Re at the Σ3 (112)[1-10] symmetric tilt grain boundary in fcc Cu, substituting on the most open Cu site, one solute atom per 0.63 nm²; r²SCAN (remark: this method missed its lab check); energy of the segregated solute minus that of the solute on a substitutional site in bulk Cu: -0.15 eV